According to r²SCAN, cubic BiRhZr [F-43m, cubic] (+1% biaxial strain in the (001) plane) has an energy difference ΔE with respect to the unstrained lattice of 2.997 meV/atom and an average in-plane stress (tensile positive) of 2.171 GPa.
At the r²SCAN level, wurtzite aluminium antimonide shows a softest optical mode frequency at q = 0 (negative if unstable) of 51.38 1/cm, an isotropic average of the lattice thermal conductivity tensor at 300 K of 52.56 W/m·K, a lattice thermal conductivity perpendicular to the c axis at 300 K of 53.18 W/m·K, a κL along the c axis at 300 K of 51.32 W/m·K and a directionally averaged lattice thermal conductivity at 300 K without isotope scattering of 55.17 W/m·K. In the lab, AlSb (F-43m) shows a thermal conductivity of 0.6 W/(cm K) (298 K, lattice part). In the lab, AlSb (cubic, F-43m) shows a thermal conductivity of 0.57 W/(cm K) (300 K). In the lab, AlSb (zincblende, F-43m) shows a thermal conductivity of 0.56 W/(cm K) (300 K).
At the r²SCAN level, wolframite-type indium orthovanadate (+0.75% biaxial strain in the (100) plane) shows an energy difference ΔE with respect to the unstrained lattice of 0.980 meV/atom and an average in-plane stress (tensile positive) of 1.900 GPa.
According to MACE-MPA-0 (machine-learned potential), ScZr3Al2 [P-4m2] has a volume per atom of 22 A^3/atom.